Computed values

Task: estimate the DFT (PBEsol) result for LiNbO3-type ZnGeO3 (space group R3c, #161) ((0001) biaxial strain, ε = +1%).
Answer: a 5.085 Å, length of lattice vector c 12.99 Å, crystal density 6.369 g cm⁻³, nearest-neighbor distance averaged over all atoms 1.910 Å, smallest first-neighbour distance of oxygen 1.889 Å and maximum first-shell bond length around oxygen 1.991 Å

Q: What does DFT (PBEsol) give for WTiO4 (space group Cmmm) (at 2.5 GPa)?
A: The a is 6.611 Å, the b-axis length is 6.836 Å, the length of lattice vector c is 2.831 Å, the crystal density is 7.675 g cm⁻³, the nearest-neighbor distance averaged over all atoms is 1.964 Å and the smallest first-neighbour distance of titanium is 1.959 Å.

Q: What does DFT (PBE) give for Co6 Fe6 Ni1 Pt1 (space group P4mm, #99)?
A: The a is 2.853 Å, the length of lattice vector c is 20.29 Å, the crystal density is 9.477 g cm⁻³, the nearest-neighbor distance averaged over all atoms is 2.455 Å, the smallest first-neighbour distance of platinum is 2.662 Å and the maximum first-shell bond length around platinum is 3.055 Å.

Task: estimate the DFT (PBEsol) result for Cs2 I2 Ni3 P2 (space group Fmm2, #42) (2 GPa).
Answer: a 6.077 Å, b-axis length 13.80 Å, length of lattice vector c 10.89 Å, crystal density 5.511 g cm⁻³ and nearest-neighbor distance averaged over all atoms 2.559 Å